Computed values

We ran hybrid DFT (HSE06) on an O vacancy with added 2 H near the interface of Al2O3 on Ge(001) (0.4 Å into the amorphous Al2O3 from interface 1, the upper (001) face of Ge against Al2O3) (remark: one site in one model; the passivant doesn't stay bonded at the defect) and found that its integrated spin density in charge state 0 is 0.00 μB.
When the RuAl film grown by thermal ALD from sequential Ru3(CO)12 and Al(C2H5)3 exposures, in that order, on Al/Ru-terminated RuAl(110) (doses: 10 Pa for 2 s then 100 Pa for 10 s, with 5 s purges) is calculated with a mean-field microkinetic model on r2SCAN+rVV10//rev-vdW-DF2 (worse than guessing on published processes) (remark: this model missed its lab check; growth from the precursor alone may be false; the model has no sink for the precursor's carbon, so any that stays limits growth; the slab's lower magnetic state isn't used; unlimited, CVD-like growth from an endless supply of gas, off the film's composition, with solid C favoured), the net number of Al atoms deposited per unit area per cycle at 200 °C is 4.1 atoms/nm², the net number of Ru atoms deposited per unit area per cycle at 200 °C is 2.0 atoms/nm², the net number of Al atoms deposited per unit area per cycle at 300 °C is 190 atoms/nm², the net number of Ru atoms deposited per unit area per cycle at 300 °C is 95 atoms/nm², the net number of Al atoms deposited per unit area per cycle at 400 °C is 23000 atoms/nm² and the net number of Ru atoms deposited per unit area per cycle at 400 °C is 11000 atoms/nm².
We ran r2SCAN on r2SCAN+rVV10 geometries on the adsorbed product of the step WCl5 → WCl4* + Cl* on adsorbate-free Cu(111) (adsorbed at an areal density of 1.14/nm²) (remark: may be in another magnetic state; the product may have lower forms) and found that its work function Φ of the adsorbate/substrate system is 4.95 eV.
When a Ga vacancy near the interface of Si3N4 on the polar faces of Al0.25Ga0.75N (depth 0.7 Å into Al0.25Ga0.75N from interface 1 (metal-face Al0.25Ga0.75N(0001)/Si3N4 interface), bonded to 4 N) is calculated with HISS (remark: one site in one model; the same calculation in HSE06 missed its lab check), the effective electron correlation energy, U_eff, of the defect in charge state -1 is 0.64 eV and the effective electron correlation energy, U_eff, of the defect in charge state -2 is 0.53 eV.
When the band of the C-C stretch of CH bonded to two C (the 2nd highest in wavenumber of 4 such; 2 modes per cell) at the reacting site after the step RuCp2 → Ru(C5H5)* + C5H5* on bare Al(111) (1.1 nm² cell) is calculated with r2SCAN+rVV10 (remark: such values missed their lab check in r2SCAN+rVV10; the product may have lower forms), the harmonic vibrational frequency of the band's lowest mode is 1359 cm-1 and the max. harmonic freq. in the band is 1382 cm-1.
When a pair made of an interstitial H atom and Te at the P position in cubic gallium phosphide (charge 0, C3v symmetry, local vibrational mode: the highest of 2, mainly a stretch of Ga-H) is calculated with DFT (r2SCAN) (remark: the cell may be too small), the change in harmonic wavenumber upon deuteration at the defect's H site is -485.8 cm-1 and the harmonic H/D frequency ratio with the defect's H replaced by D is 1.407.
When a single Co adatom on Ga-substituted Mo(110) (Ga in 1/4 of the top layer) is calculated with r2SCAN+rVV10 (remark: the added element's arrangement is assumed), the ΔEex (exchange with a surface atom) is -0.443 eV.
When Nb(CH3)3Cl2 adsorbed on Si-terminated NbSi2(10-12) precovered with 13.7 Si per nm² (1.53 nm² cell) is calculated with r2SCAN+rVV10//rev-vdW-DF2 (remark: the same calculation in rev-vdW-DF2 missed its lab check on clean surfaces; an adsorbed state may be short-lived; a ligand has nearly left the adsorbed molecule; the layer has a lower arrangement that the search missed), the ΔE_ads (negative for stable adsorption) is -0.97 eV and the adsorption energy penalty vs. the clean surface (positive = weaker binding) is 0.71 eV.